Relaxed structures from a DFT study of these cases:
- an S vacancy with added 2 H near the interface of amorphous HfO2 on monolayer MoS2
- an S vacancy near the interface of amorphous HfO2 on monolayer MoS2

They can include metastable forms and reference structures, such as a clean host or a free molecule. Learned potentials proposed many of the starting structures, and made any amorphous part.

A periodic cell (H10Hf46Mo16O96S31, charge +1, net moment 1 μB), relaxed in HSE06+D3(BJ):
199
Lattice="12.6898 0 0 0 10.9897 0 0 0 19.6023" pbc="T T T"
S 4.352 1.433 1.446
S 1.165 1.408 1.511
S 7.528 1.424 1.503
S 2.72 4.191 1.465
S 5.942 4.168 1.476
S 12.254 4.176 1.53
S 1.157 6.942 1.498
S 4.322 6.934 1.504
S 7.525 6.927 1.524
S 10.68 6.921 1.528
S 2.754 9.704 1.471
S 5.945 9.662 1.497
S 12.271 9.696 1.519
S 10.692 1.44 1.589
S 9.117 4.167 1.56
S 9.096 9.698 1.563
Mo 4.298 3.26 2.945
Mo 2.814 0.54 2.993
Mo 5.891 0.485 2.981
Mo 1.177 3.263 3.038
Mo 7.496 3.251 3.049
Mo 2.747 6.008 3.025
Mo 5.915 6.001 3.022
Mo 1.183 8.773 3.031
Mo 4.337 8.778 3.024
Mo 9.082 0.525 3.093
Mo 12.284 0.502 3.09
Mo 10.695 3.274 3.111
Mo 9.092 6.008 3.075
Mo 12.282 6.018 3.054
Mo 7.49 8.751 3.065
Mo 10.7 8.754 3.055
S 1.252 1.433 4.546
S 5.86 4.132 4.529
S 4.335 6.931 4.548
S 7.405 1.424 4.582
S 10.679 1.426 4.648
S 2.787 4.143 4.556
S 9.068 4.177 4.616
S 12.31 4.2 4.601
S 1.199 6.937 4.574
S 7.475 6.912 4.595
S 10.689 6.926 4.591
S 9.086 9.645 4.572
S 12.302 9.641 4.578
S 2.801 9.732 4.56
S 5.871 9.711 4.587
H 2.31 1.896 6.262
H 9.065 10.174 6.634
H 11.442 7.428 6.788
H 9.048 3.346 7.118
O 2.649 2.078 7.154
H 4.805 2.828 7.213
O 12.226 7.519 7.341
O 12.025 10.704 7.27
H 6.442 5.445 7.353
O 9.268 10.762 7.37
Hf 10.835 1.209 7.521
O 12.209 2.582 7.451
O 5.285 3.577 7.601
O 3.5 6.766 7.57
O 1.728 4.819 7.699
O 9.033 2.8 7.919
O 4.329 9.807 7.877
O 6.044 6.063 7.968
O 1.945 9.82 8.021
O 5.237 1.064 8.27
Hf 3.745 4.947 8.258
Hf 3.171 0.475 8.396
O 11.077 5.021 8.378
Hf 12.676 9.292 8.412
Hf 1.142 2.965 8.48
O 7.584 8.939 8.468
Hf 0.146 5.875 8.575
Hf 6.772 2.468 8.742
Hf 3.241 8.277 8.701
Hf 6.019 10.169 8.882
O 1.288 7.571 9.106
O 7.558 0.634 9.235
O 1.255 1.163 9.305
Hf 7.176 7.037 9.328
O 10.526 0.697 9.421
O 9.068 6.398 9.39
O 10.753 8.816 9.391
Hf 9.158 10.035 9.377
O 3.098 3.276 9.495
O 7.491 4.324 9.528
Hf 9.66 4.387 9.602
O 5.327 8.13 9.623
O 0.623 4.265 9.937
O 3.738 5.624 10.135
O 3.275 0.131 10.344
O 0.468 9.75 10.36
O 6.01 2.485 10.54
O 12.234 6.543 10.456
O 11.152 3.201 10.602
O 3.085 8.282 10.819
O 8.468 8.509 10.832
O 5.877 10.557 10.815
Hf 10.237 7.337 10.925
O 8.591 2.603 10.963
O 6.532 6.218 11.102
Hf 1.235 0.514 11.214
Hf 0.874 7.974 11.207
Hf 10.367 1.546 11.301
O 8.924 10.9 11.296
Hf 2.986 3.999 11.434
O 10.278 5.345 11.353
Hf 4.641 6.983 11.359
Hf 7.168 1.039 11.498
Hf 6.881 4.137 11.569
Hf 12.231 4.695 11.682
Hf 4.125 10.185 11.92
O 1.567 5.419 11.969
O 1.88 2.309 12.063
O 11.649 8.267 12.1
O 12.116 0.776 12.178
O 4.92 4.282 12.237
O 5.308 8.595 12.507
O 2.141 10.252 12.494
Hf 8.318 9.283 12.768
O 6.919 2.444 13.045
O 8.242 4.67 13.022
O 9.327 7.393 12.978
O 1.531 7.889 13.044
O 4.661 0.641 13.051
O 3.802 6.575 13.168
O 7.234 10.883 13.233
O 9.857 1.692 13.268
O 12.382 3.572 13.359
O 10.01 9.827 13.515
O 12.229 6.137 13.612
O 2.858 4.026 13.664
Hf 1.85 6.078 13.997
Hf 11.24 0.366 14.129
Hf 1.397 2.601 14.144
Hf 11.102 7.956 14.059
O 6.079 5.957 14.176
Hf 8.61 3.027 14.296
Hf 8.119 6.287 14.402
Hf 5.106 7.758 14.371
O 7.254 8.309 14.4
Hf 1.661 9.452 14.4
Hf 5.984 0.891 14.501
Hf 4.701 4.479 14.471
O 12.314 9.601 14.505
O 1.771 0.543 14.657
O 3.623 9.103 14.824
O 4.857 2.504 15.142
O 10.067 6.188 15.125
Hf 11.635 4.793 15.178
O 12.514 1.763 15.329
O 1.005 4.564 15.305
O 10.266 3.281 15.436
O 1.409 7.535 15.377
O 7.604 1.8 15.547
O 7.879 4.542 15.505
O 3.494 5.824 15.48
O 5.768 10.274 15.655
O 10.26 0.542 15.794
O 10.037 8.707 15.865
O 2.327 2.598 16.093
O 12.056 6.535 16.421
O 5.3 7.799 16.383
O 7.919 6.941 16.476
O 5.353 4.525 16.577
Hf 7.137 8.9 16.622
O 1.704 9.677 16.624
Hf 1.348 0.724 16.706
Hf 3.951 9.512 16.85
Hf 11.303 2.086 17.028
Hf 4.295 2.453 17.105
O 11.908 4.078 17.141
Hf 10.249 7.122 17.119
O 8.153 10.531 17.125
O 3.401 0.531 17.281
Hf 1.294 3.987 17.286
Hf 7.274 5.076 17.337
Hf 0.892 7.724 17.256
Hf 10.336 10.193 17.342
O 12.145 0.127 17.386
Hf 7.822 1.552 17.527
Hf 3.868 5.992 17.461
O 1.699 5.921 17.842
O 3.111 7.918 17.787
O 5.869 1.557 17.886
O 11.685 8.461 17.927
O 0.614 2.213 17.987
O 3.316 3.999 18.029
O 7.9 3.435 18.12
O 5.703 9.481 18.127
O 9.824 1.259 18.171
O 9.233 5.663 18.215
O 9.041 8.534 18.243
O 5.734 6.057 18.51
H 5.872 10.354 18.501
H 9.596 4.909 18.687
H 5.897 6.688 19.215
H 8.934 8.442 19.193

A periodic cell (H10Hf46Mo16O96S31, charge +1, net moment 1 μB), relaxed in HSE06+D3(BJ):
199
Lattice="12.6898 0 0 0 10.9897 0 0 0 19.6023" pbc="T T T"
S 1.158 1.473 1.485
S 4.367 1.467 1.457
S 7.563 1.478 1.484
S 2.797 4.215 1.51
S 5.935 4.207 1.503
S 9.145 4.219 1.55
S 12.292 4.225 1.527
S 1.204 6.966 1.508
S 4.357 6.979 1.532
S 7.534 6.972 1.52
S 10.713 6.966 1.518
S 2.79 9.714 1.467
S 5.951 9.73 1.516
S 12.304 9.736 1.506
S 9.123 9.75 1.546
S 10.714 1.492 1.574
Mo 2.771 0.592 2.956
Mo 5.963 0.613 2.985
Mo 4.371 3.245 3.009
Mo 1.209 3.309 3.043
Mo 7.526 3.302 3.044
Mo 5.943 6.045 3.049
Mo 1.21 8.808 3.026
Mo 4.365 8.825 3.045
Mo 7.521 8.807 3.049
Mo 10.728 8.803 3.039
Mo 9.109 0.58 3.082
Mo 12.301 0.553 3.076
Mo 10.724 3.322 3.101
Mo 2.792 6.046 3.052
Mo 9.117 6.062 3.061
Mo 12.311 6.061 3.054
S 1.253 1.48 4.545
S 2.803 9.793 4.548
S 7.462 1.504 4.603
S 10.7 1.471 4.635
S 2.827 4.163 4.574
S 5.919 4.164 4.568
S 9.101 4.236 4.604
S 12.334 4.246 4.599
S 1.222 6.98 4.582
S 4.37 6.982 4.58
S 7.517 6.977 4.586
S 10.711 6.978 4.577
S 9.117 9.693 4.556
S 12.326 9.688 4.563
S 5.922 9.795 4.571
H 2.195 1.901 6.313
H 9.011 10.15 6.643
H 11.364 7.379 6.821
H 5.114 1.23 7.084
H 9.039 3.439 7.143
O 2.539 2.024 7.216
O 11.959 10.664 7.295
O 12.138 2.546 7.426
H 6.34 5.448 7.354
O 12.16 7.48 7.357
O 9.197 10.762 7.364
Hf 10.771 1.179 7.496
O 6.768 6.286 7.563
O 1.632 4.705 7.677
O 3.678 6.558 7.661
O 5.404 3.824 7.83
O 8.973 2.866 7.923
O 4.285 9.802 7.909
O 5.211 1.104 8.036
O 1.892 9.724 7.965
Hf 3.66 4.683 8.304
Hf 2.959 0.369 8.406
O 11.069 4.969 8.359
Hf 12.611 9.238 8.418
Hf 1.012 2.912 8.533
O 7.595 8.943 8.5
Hf 0.127 5.832 8.565
Hf 3.271 8.155 8.642
Hf 6.794 2.705 8.705
Hf 6.023 10.118 8.848
O 1.316 7.497 9.058
O 7.448 0.656 9.209
O 1.115 1.063 9.299
Hf 7.254 6.982 9.281
O 10.465 0.733 9.409
O 9.178 6.434 9.435
O 10.738 8.856 9.416
Hf 9.132 10.06 9.395
O 2.973 3.146 9.574
Hf 9.682 4.416 9.639
O 7.532 4.453 9.584
O 5.339 8.05 9.557
O 0.572 4.264 9.952
O 3.769 5.474 10.184
O 3.213 0.132 10.335
O 0.482 9.685 10.349
O 12.23 6.55 10.443
O 5.987 2.545 10.49
O 11.142 3.199 10.633
O 3.092 8.236 10.744
O 5.791 10.549 10.748
O 8.558 2.622 10.935
O 8.491 8.532 10.86
Hf 10.254 7.356 10.967
O 6.526 6.201 11.111
Hf 1.179 0.478 11.24
Hf 0.909 7.926 11.192
Hf 10.321 1.555 11.309
Hf 4.649 6.945 11.311
O 8.877 10.933 11.288
Hf 7.102 1.043 11.42
O 10.298 5.354 11.405
Hf 3 3.949 11.495
Hf 6.879 4.144 11.607
Hf 12.227 4.692 11.72
Hf 4.089 10.168 11.907
O 1.564 5.381 11.982
O 1.84 2.259 12.095
O 11.692 8.254 12.133
O 12.066 0.737 12.168
O 4.934 4.201 12.311
O 5.263 8.576 12.482
O 2.112 10.208 12.484
Hf 8.302 9.283 12.774
O 4.626 0.642 13.013
O 6.927 2.416 13.025
O 8.25 4.657 13.042
O 9.332 7.391 13
O 1.564 7.855 13.036
O 3.811 6.517 13.134
O 7.162 10.858 13.163
O 9.846 1.692 13.277
O 12.364 3.548 13.384
O 9.998 9.825 13.511
O 12.234 6.116 13.629
O 2.843 3.993 13.688
Hf 1.848 6.053 14.003
Hf 11.22 0.354 14.138
Hf 11.103 7.94 14.073
Hf 1.379 2.571 14.164
O 6.08 5.934 14.183
Hf 8.597 3.009 14.309
Hf 5.082 7.722 14.344
Hf 8.115 6.278 14.414
O 7.232 8.297 14.386
Hf 1.646 9.421 14.402
Hf 5.966 0.879 14.466
Hf 4.698 4.457 14.481
O 12.303 9.592 14.516
O 1.756 0.513 14.659
O 3.613 9.085 14.813
O 4.843 2.478 15.145
O 10.063 6.167 15.137
Hf 11.626 4.77 15.195
O 12.499 1.735 15.342
O 0.998 4.543 15.324
O 1.383 7.515 15.373
O 7.579 1.772 15.538
O 10.251 3.259 15.454
O 7.868 4.527 15.515
O 3.494 5.83 15.47
O 5.757 10.284 15.651
O 10.239 0.523 15.802
O 10.029 8.69 15.869
O 2.31 2.566 16.105
O 12.047 6.508 16.438
O 5.29 7.792 16.355
O 7.907 6.931 16.476
O 5.34 4.506 16.584
Hf 7.117 8.887 16.604
O 1.695 9.65 16.625
Hf 1.332 0.695 16.713
Hf 3.944 9.489 16.841
Hf 11.287 2.063 17.042
Hf 4.282 2.42 17.11
Hf 10.241 7.105 17.127
O 8.137 10.508 17.131
O 11.895 4.053 17.156
O 3.388 0.504 17.287
Hf 1.281 3.959 17.3
Hf 7.261 5.061 17.343
Hf 0.883 7.701 17.262
O 12.128 0.102 17.395
Hf 10.319 10.172 17.353
Hf 7.801 1.529 17.523
Hf 3.855 5.967 17.46
O 1.691 5.896 17.847
O 3.105 7.893 17.778
O 5.856 1.545 17.903
O 11.682 8.441 17.931
O 0.598 2.184 17.996
O 3.304 3.973 18.029
O 7.885 3.415 18.116
O 5.694 9.426 18.123
O 9.804 1.236 18.178
O 9.217 5.649 18.219
O 9.043 8.517 18.255
O 5.716 6.055 18.509
H 5.869 10.264 18.564
H 9.578 4.899 18.697
H 5.874 6.724 19.18
H 8.931 8.409 19.201

A periodic cell (H10Hf46Mo16O96S31, net moment 2 μB), relaxed in HSE06+D3(BJ):
199
Lattice="12.6898 0 0 0 10.9897 0 0 0 19.6023" pbc="T T T"
S 1.177 1.306 1.544
S 4.359 1.302 1.456
S 7.563 1.314 1.52
S 2.752 4.045 1.536
S 5.968 4.055 1.511
S 1.2 6.802 1.55
S 7.546 6.809 1.549
S 2.786 9.541 1.523
S 10.728 1.316 1.608
S 9.156 4.057 1.565
S 12.306 4.053 1.565
S 4.345 6.8 1.564
S 10.726 6.806 1.551
S 5.946 9.527 1.559
S 9.13 9.574 1.595
S 12.315 9.568 1.555
Mo 2.795 0.397 3.024
Mo 5.94 0.409 3.013
Mo 4.372 3.121 3.004
Mo 9.109 0.41 3.112
Mo 12.321 0.387 3.118
Mo 1.203 3.127 3.102
Mo 7.538 3.14 3.066
Mo 10.727 3.159 3.121
Mo 2.782 5.865 3.084
Mo 5.954 5.873 3.071
Mo 9.127 5.895 3.086
Mo 12.313 5.892 3.091
Mo 1.214 8.635 3.079
Mo 4.358 8.634 3.089
Mo 7.526 8.629 3.092
Mo 10.735 8.636 3.086
H 4.355 1.298 3.941
S 1.259 1.291 4.62
S 7.462 1.324 4.614
S 2.834 4.002 4.61
S 5.926 4.01 4.587
S 9.108 4.069 4.626
S 12.325 4.078 4.636
S 1.222 6.8 4.625
S 4.373 6.786 4.61
S 7.526 6.797 4.616
S 10.714 6.805 4.617
S 9.12 9.531 4.601
S 12.331 9.529 4.614
S 2.806 9.591 4.612
S 5.923 9.601 4.611
S 10.705 1.316 4.653
H 9.021 10.16 6.666
H 11.362 7.481 6.88
H 9.012 3.434 7.119
O 2.517 2.078 7.223
O 11.944 10.722 7.279
O 12.08 2.619 7.354
H 6.325 5.478 7.44
O 12.192 7.568 7.358
O 9.192 10.804 7.36
Hf 10.75 1.234 7.51
O 1.627 4.813 7.616
O 6.742 6.341 7.577
O 3.665 6.675 7.654
O 5.363 3.941 7.813
O 4.335 9.852 7.835
O 8.96 2.87 7.905
O 1.935 9.831 7.975
Hf 3.123 0.569 8.311
O 5.205 1.144 8.255
Hf 1.072 2.904 8.317
Hf 3.627 4.787 8.275
O 11.053 5.058 8.342
Hf -0.001 9.339 8.4
O 7.591 9.033 8.495
Hf 6.622 2.645 8.648
Hf 0.138 5.878 8.554
Hf 3.279 8.283 8.633
Hf 6.01 10.275 8.842
O 1.323 7.569 9.071
O 7.531 0.721 9.256
O 1.093 1.175 9.299
Hf 7.238 7.105 9.261
O 10.481 0.771 9.426
O 9.139 6.476 9.434
O 10.745 8.89 9.415
Hf 9.142 10.106 9.398
O 3.005 3.267 9.583
O 7.526 4.428 9.572
Hf 9.651 4.452 9.591
O 5.329 8.135 9.579
O 0.608 4.308 9.889
O 3.738 5.6 10.172
O 3.202 0.231 10.324
O 12.237 6.594 10.446
O 0.478 9.76 10.361
O 6 2.584 10.525
O 11.147 3.242 10.578
O 3.095 8.347 10.761
O 5.823 10.62 10.779
Hf 10.258 7.397 10.929
O 8.495 8.584 10.86
O 8.596 2.688 11.037
O 6.529 6.264 11.081
Hf 1.21 0.572 11.18
Hf 0.915 7.992 11.173
Hf 10.347 1.613 11.304
Hf 4.66 7.028 11.285
O 8.918 10.973 11.317
Hf 7.147 1.108 11.417
Hf 2.985 4.053 11.438
O 10.303 5.389 11.372
Hf 6.895 4.203 11.55
Hf 12.242 4.721 11.61
Hf 4.076 10.241 11.851
O 1.547 5.481 11.968
O 1.833 2.357 12.094
O 11.686 8.306 12.126
O 12.089 0.823 12.194
O 4.934 4.287 12.282
O 5.262 8.646 12.494
O 2.116 10.305 12.49
Hf 8.324 9.355 12.761
O 8.24 4.737 13.044
O 9.331 7.456 13.005
O 1.576 7.943 13.029
O 4.591 0.664 13.059
O 6.914 2.474 13.051
O 3.821 6.576 13.137
O 7.179 10.922 13.176
O 9.864 1.751 13.297
O 12.368 3.655 13.367
O 10.012 9.892 13.53
O 2.829 4.092 13.678
O 12.26 6.229 13.684
Hf 1.833 6.138 13.983
Hf 11.236 0.422 14.123
Hf 1.376 2.663 14.116
Hf 11.119 8.008 14.052
O 6.091 6.024 14.196
Hf 8.602 3.08 14.271
Hf 5.071 7.797 14.33
Hf 5.961 0.953 14.428
Hf 4.69 4.557 14.408
Hf 8.123 6.348 14.406
O 7.245 8.385 14.413
Hf 1.661 9.518 14.372
O 12.319 9.661 14.53
O 1.782 0.607 14.67
O 3.617 9.159 14.829
O 4.854 2.579 15.112
O 10.068 6.24 15.147
Hf 11.633 4.847 15.174
O 12.523 1.821 15.33
O 1.002 4.623 15.325
O 1.396 7.609 15.377
O 7.602 1.846 15.541
O 10.255 3.332 15.454
O 7.883 4.592 15.519
O 3.503 5.924 15.466
O 5.775 10.379 15.689
O 10.266 0.595 15.817
O 10.041 8.753 15.879
O 2.351 2.677 16.1
O 5.299 7.876 16.365
O 12.056 6.569 16.475
O 7.916 7.009 16.491
O 5.327 4.56 16.567
Hf 7.125 8.961 16.575
O 1.724 9.747 16.639
Hf 1.36 0.785 16.703
Hf 3.935 9.579 16.829
Hf 11.33 2.147 17.019
Hf 4.234 2.584 17.032
Hf 10.239 7.154 17.129
O 11.904 4.132 17.153
Hf 0.891 7.791 17.25
O 8.182 10.561 17.158
O 3.425 0.626 17.273
Hf 1.279 4.07 17.29
Hf 7.247 5.117 17.329
Hf 10.375 10.207 17.33
O 12.161 0.188 17.403
Hf 3.863 6.079 17.445
Hf 7.935 1.585 17.48
O 1.713 5.998 17.845
O 3.128 7.995 17.804
O 5.853 1.498 17.925
O 11.698 8.534 17.913
O 0.635 2.278 17.98
O 3.307 4.078 18.023
H 5.603 0.569 18.098
O 7.702 3.432 18.14
O 5.679 9.7 18.108
O 9.831 1.394 18.175
O 9.219 5.642 18.182
O 9.092 8.567 18.278
O 5.722 6.113 18.498
H 9.595 4.931 18.705
H 5.7 9.45 19.042
H 9.028 8.533 19.236
H 5.856 6.526 19.354

A periodic cell (H10Hf46Mo16O96S31), relaxed in HSE06+D3(BJ):
199
Lattice="12.6898 0 0 0 10.9897 0 0 0 19.6023" pbc="T T T"
S 1.231 1.307 1.506
S 4.427 1.308 1.454
S 7.632 1.301 1.485
S 12.399 4.046 1.537
S 6.008 4.062 1.507
S 9.239 4.068 1.522
S 1.283 6.782 1.534
S 7.596 6.818 1.535
S 10.801 6.804 1.524
S 2.854 9.515 1.499
S 12.381 9.556 1.525
S 10.791 1.311 1.575
S 2.883 4.015 1.56
S 4.42 6.806 1.569
S 5.999 9.586 1.573
S 9.19 9.575 1.574
Mo 2.827 0.38 2.976
Mo 6.034 0.544 3.02
Mo 4.541 3.059 3.045
Mo 7.626 3.146 3.024
Mo 9.175 0.417 3.09
Mo 12.382 0.382 3.084
Mo 1.281 3.102 3.081
Mo 10.805 3.158 3.084
Mo 2.864 5.86 3.081
Mo 6.023 5.874 3.077
Mo 9.196 5.901 3.055
Mo 12.389 5.882 3.067
Mo 1.278 8.624 3.057
Mo 4.409 8.646 3.085
Mo 7.591 8.643 3.072
Mo 10.802 8.634 3.058
H 4.122 1.159 3.998
S 1.315 1.272 4.595
S 10.774 1.319 4.622
S 7.556 1.381 4.624
S 2.937 3.975 4.587
S 6.058 3.994 4.605
S 9.193 4.074 4.588
S 12.403 4.065 4.608
S 1.288 6.79 4.61
S 4.442 6.797 4.613
S 7.603 6.809 4.601
S 10.784 6.801 4.586
S 9.19 9.532 4.579
S 12.393 9.526 4.587
S 2.85 9.596 4.594
S 5.994 9.665 4.572
H 9.043 10.156 6.645
H 11.376 7.482 6.852
H 9.02 3.434 7.098
O 2.522 2.078 7.205
O 12.084 2.62 7.336
O 12.202 7.569 7.336
O 11.945 10.719 7.257
O 9.194 10.807 7.336
H 6.33 5.48 7.417
Hf 10.755 1.235 7.489
O 1.631 4.812 7.594
O 6.746 6.344 7.554
O 3.668 6.676 7.633
O 5.366 3.942 7.789
O 4.34 9.852 7.815
O 8.968 2.872 7.886
O 1.94 9.831 7.955
O 5.21 1.144 8.232
Hf 3.128 0.568 8.29
Hf 1.076 2.904 8.299
Hf 3.63 4.787 8.254
O 11.058 5.059 8.322
Hf 0.004 9.34 8.38
Hf 0.143 5.879 8.534
O 7.595 9.033 8.476
Hf 6.626 2.646 8.625
Hf 3.284 8.283 8.614
Hf 6.015 10.276 8.82
O 1.328 7.569 9.053
O 7.535 0.722 9.235
Hf 7.241 7.105 9.239
O 1.095 1.173 9.28
O 10.486 0.772 9.404
O 9.143 6.476 9.413
O 10.749 8.89 9.394
Hf 9.146 10.107 9.377
O 7.529 4.429 9.549
O 3.01 3.267 9.564
Hf 9.655 4.453 9.568
O 5.333 8.134 9.56
O 0.615 4.309 9.869
O 3.741 5.602 10.151
O 3.206 0.232 10.303
O 0.482 9.759 10.342
O 12.24 6.595 10.425
O 6.004 2.585 10.502
O 11.152 3.243 10.557
O 3.099 8.347 10.742
O 8.499 8.585 10.84
O 5.827 10.621 10.757
Hf 10.261 7.397 10.909
O 8.6 2.689 11.016
O 6.533 6.264 11.061
Hf 1.214 0.572 11.16
Hf 0.919 7.991 11.154
Hf 10.35 1.614 11.283
Hf 4.664 7.027 11.267
O 8.922 10.974 11.295
Hf 7.151 1.109 11.396
Hf 2.987 4.055 11.418
O 10.306 5.39 11.352
Hf 6.898 4.203 11.528
Hf 12.245 4.722 11.589
Hf 4.08 10.241 11.829
O 1.55 5.484 11.948
O 1.836 2.358 12.073
O 11.689 8.306 12.106
O 12.093 0.823 12.174
O 4.936 4.29 12.261
O 5.266 8.646 12.475
O 2.121 10.306 12.471
Hf 8.327 9.355 12.741
O 4.594 0.661 13.04
O 6.916 2.475 13.029
O 8.242 4.738 13.023
O 9.334 7.456 12.985
O 1.579 7.945 13.01
O 3.825 6.578 13.12
O 7.183 10.923 13.155
O 9.868 1.751 13.276
O 12.371 3.656 13.346
O 10.015 9.892 13.509
O 2.832 4.092 13.657
O 12.263 6.23 13.664
Hf 1.836 6.139 13.963
Hf 11.121 8.009 14.032
Hf 11.239 0.422 14.102
Hf 1.379 2.664 14.095
Hf 8.605 3.081 14.248
O 6.093 6.025 14.179
Hf 5.076 7.8 14.312
Hf 5.964 0.951 14.409
Hf 4.693 4.558 14.388
Hf 8.125 6.348 14.386
O 7.248 8.386 14.394
Hf 1.665 9.518 14.354
O 12.322 9.661 14.511
O 1.785 0.606 14.651
O 3.62 9.159 14.814
O 4.856 2.579 15.091
O 10.07 6.24 15.127
Hf 11.635 4.848 15.153
O 12.525 1.821 15.309
O 1.004 4.622 15.305
O 10.257 3.333 15.432
O 3.504 5.921 15.447
O 1.399 7.609 15.358
O 7.604 1.847 15.519
O 7.885 4.591 15.499
O 5.779 10.379 15.674
O 10.267 0.595 15.797
O 10.04 8.755 15.859
O 2.352 2.676 16.08
O 5.304 7.878 16.348
O 5.329 4.559 16.548
O 12.056 6.571 16.453
O 7.918 7.007 16.47
Hf 7.129 8.961 16.563
O 1.727 9.747 16.622
Hf 1.362 0.784 16.684
Hf 3.939 9.577 16.815
Hf 11.332 2.148 16.997
Hf 4.235 2.583 17.011
O 11.905 4.133 17.132
Hf 10.239 7.154 17.108
O 8.183 10.565 17.141
Hf 0.891 7.791 17.23
O 3.427 0.626 17.257
Hf 1.28 4.07 17.27
Hf 7.248 5.117 17.308
Hf 10.375 10.208 17.309
O 12.162 0.188 17.382
Hf 3.863 6.077 17.425
Hf 7.938 1.589 17.457
O 1.712 5.997 17.824
O 3.13 7.992 17.786
O 5.856 1.498 17.904
O 11.694 8.534 17.894
O 0.635 2.278 17.959
O 3.307 4.077 18.004
H 5.607 0.569 18.074
O 7.7 3.433 18.125
O 5.682 9.694 18.098
O 9.833 1.399 18.155
O 9.219 5.643 18.162
O 9.082 8.566 18.253
O 5.723 6.11 18.479
H 9.593 4.936 18.693
H 5.713 9.471 19.04
H 9.016 8.534 19.212
H 5.853 6.553 19.321
